α-quartz SiO2(0001) with 9.7 geminal silanol groups per nm², after substitution of Cl for OH at 0.7 per nm², recoil ejection of SiCl(OH) from the surface, kick along the outward normal to the group SiCl(OH) as a whole, which has 2 Si-O bonds to the surface and whose Si lies 1.60 Å below the highest atom, 1.44 nm² cell at 0 K
functional: PBEsol on r2SCAN geometries
remark: not checked against measurements
energy cost of removing a neutral SiCl(OH) group with both fragment and surface held rigid: 11.06 eV